Simulation summary

Compound, Case, Functional, Remark, Transition level above valence band of β-Ga2O3 (+2/0) [eV]
oxygen vacancy (V_O) in the vicinity of the β-Ga2O3(-201)/amorphous Al2O3 interface, "5.4 Å from interface 2 in a-Al2O3, coordinated by 3 Al", HISS, one site in one model; not converged with the cell's size; a lower structure may be missing; the same calculation in HSE06 missed its lab check, 5.22